[transition-state theory on optB88-vdW//r²SCAN+rVV10 (no better than guessing on published processes)] bare Mo(110) surface relative to amorphous SiO2 with 4.1 OH nm⁻², initial uptake of tetrakis(dimethylamido)molybdenum after the inhibitor aniline (100 Pa; a layer with a one-molecule gap in each cell wherever it stays), precursor at 10 Pa (remark: r2SCAN+rVV10 missed its lab check on sticking probabilities; first steps on ideal surfaces, not a film's selectivity; one patch of a glass that a learned potential made; the slab has a lower form; this approach missed its lab check on selectivity; uptake on Mo(110) may be too high; uptake on SiO2 may be too high): lg of the substrate-to-substrate uptake rate ratio, Mo(110) divided by SiO2, T = 150 °C = -0.3, lg of the substrate-to-substrate uptake rate ratio, Mo(110) divided by SiO2, T = 250 °C = -1.8, lg of the substrate-to-substrate uptake rate ratio, Mo(110) divided by SiO2, T = 350 °C = -3.0